First-principles data

| Crystal | System | Functional | Remark | Result |
|---|---|---|---|---|
| clean (101)-oriented anatase-type TiO₂ surface | Si atom (bonded to 3 H and N) of intact adsorbed SiH3(NiPr2), areal coverage of 0.86 per square nanometer | r2SCAN ΔSCF on r2SCAN+rVV10 geometries | its lab check passed, but had no case like this | Si 2p3/2 core-level binding energy (CLBE, from the surface's pre-adsorption vacuum level, aligned to one measured peak) 106.28 eV |
| bare Si0.5Ge0.5(100), with buckled dimers (p(2×2)) | Si atom (bonded to 2 H and 2 I) of intact adsorbed SiH2I2, coverage 0.82 per nm² | HSE06 ΔSCF on r2SCAN+rVV10 geometries | its lab check passed, but had no case like this; one random arrangement of the alloy; at best metastable, as a reacted form is lower; less sure, as electrons probably drifted into a level that the hole pulls down | Si 2p3/2 core-level binding energy (CLBE, from the surface's pre-adsorption vacuum level, aligned to one measured peak) 106.94 eV; Si 2p3/2 binding energy shift relative to the substrate peak 2.71 eV |